GdRhGa (space group P-62m, #189), at the lattice parameters of LaRhGa
functional: BEEF-vdW
density of states within about 0.2 eV of the Fermi energy: 0.799 states/eV per atom
spin polarization near the Fermi level: -4.71 %
largest local magnetic moment (spin contribution): 6.775 μB